Within r²SCAN+U, Fe3Li5F12 (P1) is found to have a largest atomic magnetic moment of 4.07 Bohr magnetons, a saturation magnetization of 0.28 T and a ferromagnetic stabilization energy relative to the lowest competing magnetic order of -14 meV per magnetic atom.

Co2RbF6 (F-43m) was studied in r²SCAN+U, where its largest atomic magnetic moment equals 3.11 Bohr magnetons, its saturation magnetization equals 0.09 T and its ferromagnetic stabilization energy relative to the lowest competing magnetic order equals -102.5 meV per magnetic atom.